Al5Co2 [P63/mmc] | revPBE+D3 | formation enthalpy: -0.47 eV/atom [experimental value: formation enthalpy -70 kcal/mol (298 K)]
AlTi4N3 [P63/mmc] | DFT (PBEsol) | formation enthalpy: -1.63 eV/atom
AgCl6Cs2In double perovskite [Fm-3m] | PBE+D3 | formation enthalpy: -1.53 eV/atom
cubic CaCl3Cs | revTPSS | formation enthalpy: -2.37 eV/atom
B-type O3Sm2 | B3LYP | formation enthalpy: -3.71 eV/atom [experimental value: formation enthalpy -1815 kJ/mol, or -3.7631 eV/atom (B-type (monoclinic), 298.15 K, combustion calorimetry)]
sylvanite (AgAuTe4) | revTPSS | formation enthalpy: -0.02 eV/atom
berndtite (S2Sn) [P-3m1] | BEEF-vdW | formation enthalpy: -0.39 eV/atom [experimental value: formation enthalpy -153.6 kJ/mol (berndtite, 298 K)]
In3Lu5 [P63/mcm] | rev-vdW-DF2 | formation enthalpy: -0.34 eV/atom